Computed values

With r²SCAN, we obtain for PbSnSSe (P2/m) (-1% uniaxial strain along [100]) a lowest Γ-point phonon frequency excluding acoustic modes (imaginary reported as negative) of -83.49 cm⁻¹. Calculations on WMoPt2 (Pmm2) with PBEsol yield a lowest Γ-point phonon frequency excluding acoustic modes (imaginary reported as negative) of 94.40 cm⁻¹, an electron-phonon coupling parameter of 0.410 and a mean free path of electrons at 300 K of 5.737 nm. Calculations on Al1 Fe4 Si2 V1 (R-3m) (-0.75% biaxial strain in the (10-10) plane) with HISS yield a lowest Γ-point phonon frequency excluding acoustic modes (imaginary reported as negative) of 242.1 cm⁻¹. Calculations on Au1 La1 P2 Zn1 (P3m1) (on the lattice of LaAuZnAs2) with PBEsol yield a lowest Γ-point phonon frequency excluding acoustic modes (imaginary reported as negative) of 50.66 cm⁻¹. Calculations on V5Al (Cmmm) (at 15 GPa) with PBEsol yield a lowest Γ-point phonon frequency excluding acoustic modes (imaginary reported as negative) of 159.1 cm⁻¹. Calculations on Cu2ZrP2 (P-3m1) (+1.5% uniaxial strain along [0001]) with LDA yield a lowest Γ-point phonon frequency excluding acoustic modes (imaginary reported as negative) of 112.2 cm⁻¹. With PBEsol, we obtain for In1 Zr2 (I4/mmm) a lowest Γ-point phonon frequency excluding acoustic modes (imaginary reported as negative) of 107.1 cm⁻¹, a ρ_ab (phonon-limited, 300 K) of 29.86 micro-ohm cm, a phonon resistivity ρ_ph parallel to c at T = 300 K of 38.20 micro-ohm cm, an electron-phonon coupling parameter of 0.623 and a mean free path of electrons at 300 K of 3.736 nm. Calculations on ScAgSe2 (R3m) (-1.5% uniaxial strain along [0001]) with r²SCAN yield a lowest Γ-point phonon frequency excluding acoustic modes (imaginary reported as negative) of 47.50 cm⁻¹, a relative permittivity ε_r (electronic contribution, averaged over directions) of 8.417 and a long-wavelength index of refraction (isotropic average) of 2.901.